DFT results

Formula; Space group; Functional; Remark; Energy of mixing from In4Ga2P3As3 and In4B2P3As3 in the Cm structure [meV/atom]
GaIn4BP3As3; #8; WC; doubtful: it includes the strain energy of another functional's geometry; 7.747